Compound, Symmetry, Method, Result
Sn2S, "P63/mmc, No. 194", DFT (r2SCAN), "volumetric mass density 6.103 g cm⁻³; average nearest-neighbor distance 2.829 Å; cell length a 3.549 Å; unit cell dimension c 13.44 Å; ⟨dNN⟩ (Sn site, 3-fold coordination) 2.829 Å"
NiIn2, "P4/mmm, No. 123", DFT (r2SCAN), "volumetric mass density 8.159 g cm⁻³; average nearest-neighbor distance 2.673 Å; cell length a 4.444 Å; unit cell dimension c 2.971 Å; ⟨dNN⟩ (Ni site, 10-fold coordination) 2.733 Å"
CuWS4, "P2/c, No. 13", DFT-PBEsol, volumetric mass density 6.214 g cm⁻³; average nearest-neighbor distance 2.324 Å; cell length a 5.019 Å; unit-cell parameter b 6.810 Å; unit cell dimension c 5.876 Å; lattice angle β of the conventional cell 91.82 degrees
La2Sn3SiSb2, "Fmmm, No. 69", DFT (r2SCAN), volumetric mass density 7.023 g cm⁻³; average nearest-neighbor distance 3.318 Å; cell length a 9.035 Å; unit-cell parameter b 9.725 Å; unit cell dimension c 9.748 Å; mean interatomic distance between tin and its 12 nearest neighbouring atoms 3.361 Å
MgZrAu2Si2, "P-6m2, No. 187", DFT (r2SCAN), "volumetric mass density 8.930 g cm⁻³; average nearest-neighbor distance 2.590 Å; cell length a 4.167 Å; unit cell dimension c 6.995 Å; ⟨dNN⟩ (Zr site, 14-fold coordination) 3.040 Å"
Ti2ZrS4Se2, P3m1, r²SCAN+D3(BJ), "volumetric mass density 4.117 g cm⁻³; average nearest-neighbor distance 2.497 Å; cell length a 3.544 Å; unit cell dimension c 17.55 Å; ⟨dNN⟩ (Ti site, 6-fold coordination) 2.474 Å"
VCr2Rh9, "P-3m1, No. 164", DFT (r2SCAN), "volumetric mass density 11.07 g cm⁻³; average nearest-neighbor distance 2.657 Å; cell length a 5.348 Å; unit cell dimension c 6.547 Å; ⟨dNN⟩ (V site, 12-fold coordination) 2.665 Å"
In3AlSbAs3, Cm, DFT (r2SCAN), volumetric mass density 5.227 g cm⁻³; average nearest-neighbor distance 2.582 Å; cell length a 14.32 Å; unit-cell parameter b 4.314 Å; unit cell dimension c 7.502 Å; lattice angle β of the conventional cell 100.2 degrees
YAg2GaSi, "Cmcm, No. 63", DFT (r2SCAN), volumetric mass density 7.072 g cm⁻³; average nearest-neighbor distance 2.602 Å; cell length a 5.892 Å; unit-cell parameter b 10.88 Å; unit cell dimension c 5.896 Å; mean interatomic distance between silicon and its 5 nearest neighbouring atoms 2.538 Å
eta-Ti3N2, -, DFT (r2SCAN), volumetric mass density 5.113 g cm⁻³; average nearest-neighbor distance 2.089 Å; cell length a 2.996 Å; unit cell dimension c 21.50 Å; mean first-shell distance ⟨R⟩ for the Ti site 2.104 Å
PtZn2, P-3m1, DFT (r2SCAN), "volumetric mass density 12.37 g cm⁻³; average nearest-neighbor distance 2.649 Å; cell length a 2.827 Å; unit cell dimension c 6.318 Å; ⟨dNN⟩ (Zn site, 12-fold coordination) 2.750 Å"
WVSe3Te, "P3m1, No. 156", r²SCAN+D3(BJ), "volumetric mass density 7.677 g cm⁻³; average nearest-neighbor distance 2.559 Å; cell length a 3.365 Å; unit cell dimension c 26.44 Å; ⟨dNN⟩ (V site, 6-fold coordination) 2.576 Å"
LuZnAl, "Imma, No. 74", DFT (r2SCAN), "volumetric mass density 8.047 g cm⁻³; average nearest-neighbor distance 2.834 Å; cell length a 5.335 Å; unit-cell parameter b 5.445 Å; unit cell dimension c 7.596 Å; ⟨dNN⟩ (Lu site, 16-fold coordination) 3.192 Å"
CaMg2Cd3, "P4/mmm, No. 123", DFT (r2SCAN), volumetric mass density 5.118 g cm⁻³; average nearest-neighbor distance 3.058 Å; cell length a 3.550 Å; unit cell dimension c 10.96 Å; mean first-shell distance ⟨R⟩ for the Cd site 3.266 Å
Cs3KRb2Au3I3, "Cm, No. 8", DFT (r2SCAN), volumetric mass density 4.476 g cm⁻³; average nearest-neighbor distance 3.546 Å; cell length a 8.939 Å; unit-cell parameter b 15.48 Å; unit cell dimension c 8.981 Å; lattice angle β of the conventional cell 109.4 degrees
Mn3ReGa4Si4, "I4mm, No. 107", DFT (r2SCAN), volumetric mass density 8.192 g cm⁻³; average nearest-neighbor distance 2.475 Å; cell length a 4.355 Å; unit cell dimension c 15.86 Å; mean interatomic distance between rhenium and its 14 nearest neighbouring atoms 2.725 Å; mean interatomic distance between manganese and its 14 nearest neighbouring atoms 2.705 Å